Calculated properties

PBEsol predicts that orthorhombic Zr$_{2}$WVO$_{8}$ in Cmmm (ε$_{biax}$ = -1.5% in the (001) plane) has a total magnetic moment per atom of 0.2 μB/atom.

PBE gives hexagonal RhCu in P$\bar{6}$m2 a total magnetic moment per atom of 0.3 μB/atom.